zinc-blende GaAs (F-43m), Hf on Ga's site, net spin 0 μB at charge +1 and 1 μB at charge 0 | r2SCAN meta-GGA (remark: one charge would lose its carrier to a band) | ΔQ in the one-dimensional configuration coordinate diagram (+1/0) 1.29 amu^½ Å | ΔR_max between charge states +1 and 0 0.03 Å
4H-SiC (P63mc), Cl on C's site, on the hexagonal site of C, net spin 1 μB at charge +2 and 0 μB at charge +1 | DD-r2SCAN (remark: the spin is unsure) | ΔQ in the one-dimensional configuration coordinate diagram (+2/+1) 0.93 amu^½ Å | ΔR_max between charge states +2 and +1 0.11 Å
an N vacancy near the interface of Si3N4 on the polar faces of GaN, 1.5 Å into the amorphous Si3N4 from interface 1, the Ga face, (0001), of GaN against Si3N4, at a site bonded to 1 Ga + 2 Si | HSE06 hybrid DFT (remark: one site in one model; the defect moves or rebonds away from this site; this method missed its lab check; includes rebonding) | ΔQ = (Σ m_i ΔR_i²)^½ between charge states +1 and -1 5.8 amu^½ Å
monoclinic hafnia, hafnium vacancy (V_{Hf}), net spin 1 μB at charge -1 and 0 μB at charge -2, in a metastable form at charge -1 | HSE06 hybrid DFT (remark: one charge is never the lowest (negative U)) | ΔQ in the one-dimensional configuration coordinate diagram (-1/-2) 4.25 amu^½ Å | ΔR_max between charge states -1 and -2 0.34 Å
near-interfacial V_O in an amorphous Al2O3/SiO2 bilayer, both layers amorphous, 0.5 Å into the amorphous Al2O3 from interface 2, at a site bonded to 3 Al | HSE06 hybrid DFT (remark: one site in one model; includes a wider rearrangement of the stack; not converged with the cell's size; a lower structure may be missing; this method missed its lab check; includes rebonding) | ΔQ = (Σ m_i ΔR_i²)^½ between charge states +2 and 0 24.9 amu^½ Å
Si2N2O (disilicon dinitride oxide) (Cmc21), silicon vacancy (V_{Si}), net spin 1 μB at charge +1 and 0 μB at charge 0 | HSE06 hybrid DFT | ΔQ in the one-dimensional configuration coordinate diagram (+1/0) 1.90 amu^½ Å | ΔR_max between charge states +1 and 0 0.30 Å
quartz (silicon dioxide) (P3221), substitutional gallium impurity at the silicon site (Ga_{Si}), net spin 1 μB at charge 0 and 0 μB at charge -1 | r2SCAN meta-GGA | ΔQ in the one-dimensional configuration coordinate diagram (0/-1) 1.12 amu^½ Å | ΔR_max between charge states 0 and -1 0.07 Å
wurtzite gallium(III) nitride, interstitial rhodium (Rh_{i}), net spin 1 μB at charge +2 and 2 μB at charge +1 | r2SCAN meta-GGA | ΔQ in the one-dimensional configuration coordinate diagram (+2/+1) 2.67 amu^½ Å | ΔR_max between charge states +2 and +1 0.14 Å
c-silicon, zinc at a substitutional site (Zn_{Si}), net spin 2 μB at charge 0 and 1 μB at charge -1 | HISS (remark: the spin is unsure) | ΔQ in the one-dimensional configuration coordinate diagram (0/-1) 1.65 amu^½ Å | ΔR_max between charge states 0 and -1 0.12 Å
hexagonal lanthana (P-3m1), lanthanum vacancy (V_{La}), net spin 1 μB at charge 0 and 0 μB at charge -1, in a metastable form at charge -1 | r2SCAN meta-GGA (remark: the same atoms are lower as another defect) | ΔQ in the one-dimensional configuration coordinate diagram (0/-1) 3.15 amu^½ Å | ΔR_max between charge states 0 and -1 0.28 Å
β-gallium(III) oxide, oxygen vacancy (V_{O}), on the O site with 3 Ga neighbours at a mean 1.91 Å, net spin 1 μB at charge +1 and 0 μB at charge 0, in a metastable form at charge 0 | DD-r2SCAN (remark: one charge is never the lowest (negative U)) | ΔQ in the one-dimensional configuration coordinate diagram (+1/0) 3.94 amu^½ Å | ΔR_max between charge states +1 and 0 0.32 Å
w-aluminum nitride, substitutional silicon impurity at the nitrogen site (Si_{N}), net spin 2 μB at charge +1 and 1 μB at charge 0 | HISS | ΔQ in the one-dimensional configuration coordinate diagram (+1/0) 1.71 amu^½ Å | ΔR_max between charge states +1 and 0 0.24 Å